First-principles data

DFT (PBEsol) gives BaRhCu2 in R-3m a bulk modulus K of 72 GPa. DFT (PBEsol) predicts that cubic F6 Mg1 Ta1 in Fm-3m, cubic has a bulk modulus K of 80 GPa.